Simulation summary

Task: estimate the r2SCAN on r2SCAN+rVV10 geometries result for a surface Hf atom (bonded to 6 O, and to C of the adsorbate; 1.9 Å below the adsorbate-free surface's top heavy atom) beside intact adsorbed CO on (-111)-oriented monoclinic HfO2 after surface hydroxylation (2.3 × 10¹⁴ terminal and 2.3 × 10¹⁴ bridging OH groups/cm²) (coverage = 0.76/nm2).
Answer: Q_Bader of Hf (ground state) 2.62 e and final-state Bader charge of Hf, including the core-hole charge 2.76 e